According to r²SCAN, the (10-10) surface plane of AlTa4C3 MAX phase (Ta2AlC2 termination above Ta4C2) has an electron work function of 4.4 eV.
At the r²SCAN level, the (0001) surface plane of Zr2MgN (space group R-3m) (Zr termination above N) shows an electron work function of 4.5 eV.
According to r²SCAN, the (001) surface of Hf2Pt2InSb (space group I-42d) (ending in half a plane of Pt over Hf2InSb) has an electron work function of 4.0 eV.
At the r²SCAN level, the (100) surface of Nb4CrSi3 (space group I4/mcm) (ending in Nb over Si) shows an electron work function of 4.4 eV.
At the r²SCAN level, the (100) surface plane of CuMgAs (space group P4/nmm) (a half-occupied layer of CuMgAs termination above CuMgAs) shows an electron work function of 3.8 eV.
According to r²SCAN, the (101) surface plane of Ru2CaGe2 (space group I4/mmm) (Ge termination above Ru) has an electron work function of 4.7 eV.
At the r²SCAN level, the (001) surface of CaIr2Si2 (space group I4/mmm) (ending in Si over 2 Ir) shows an electron work function of 4.8 eV.
According to r²SCAN, the (100) surface plane of Pt2LaSi2 (space group P4/nmm) (Pt2LaSi2 termination above Pt2LaSi2) has an electron work function of 4.0 eV.
According to r²SCAN, the (001) surface plane of BaP8 (space group P-1) (P termination above P and BaP) has an electron work function of 4.6 eV.
At the r²SCAN level, the (10-10) surface plane of Tl3Y5 (space group P63/mcm) (YTl termination above Y) shows an electron work function of 3.5 eV.
According to r²SCAN, the (001) surface plane of TlAuNa4 (space group Fmmm) (a half-occupied layer of Na termination above Tl) has an electron work function of 2.5 eV.
According to r²SCAN, the (130) surface plane of Zn2IrSc3 (space group Cmmm) (IrZn2 termination above 3 Sc) has an electron work function of 4.1 eV.